Simulation summary

Task: estimate the DFT-PBEsol result for a thin film exposing the (10-10) face of CaMgAu2 (thickness: approx. 9 Å, indexing: ordered cell, substitution: Zn for outermost Au).
Answer: work function 3.47 eV

Q: What does DFT-PBEsol give for a (100) slab of Y2IrNi (P21/m) (15.6 Å slab)?
A: The work function is 2.88 eV.

Task: estimate the DFT (LDA) result for a (10-10) slab of CaHgSn (P63mc) (16.6 Å slab).
Answer: work function 4.37 eV

Task: estimate the BLYP result for a (100) slab of Ni3Fe (P4/nmm) (4.9 Å slab).
Answer: work function 3.81 eV

Task: estimate the DFT (r2SCAN) result for the (100) surface of SrIr2As2 (I4/mmm) (8.1 Å film).
Answer: work function 3.84 eV

Q: What does HISS give for a (110) slab of Sc3AgIn2 (P4/mmm) (9.5 Å slab)?
A: The work function is 3.91 eV.

Task: estimate the BEEF-vdW result for a (10-10) slab of TaNiSi (P-62m) (5.3 Å slab).
Answer: work function 4.19 eV

Task: estimate the DFT (r2SCAN) result for a (010) slab of CrCo2 (Cmcm) (6.4 Å slab) (remark: doubtful).
Answer: work function 4.90 eV

Q: What does hybrid DFT (HSE06) give for a (100) slab of Ca4Pd2N (I4/mmm) (11.7 Å slab)?
A: The work function is 2.66 eV.

Task: estimate the mBEEF result for a thin film exposing the (001) face of Ta4Au (slab thickness ca. 11 Å, Miller indices {110} in the underlying cubic lattice, V substitution at the outermost Ta positions).
Answer: work function 4.31 eV

Q: What does hybrid DFT (HSE06) give for a (110) slab of BeCu (Pm-3m) (3.8 Å slab)?
A: The work function is 4.72 eV.

Q: What does DFT-PBEsol give for a (100) slab of NaLi2CrO4 (I-42m) (5.0 Å slab)?
A: The work function is 3.73 eV.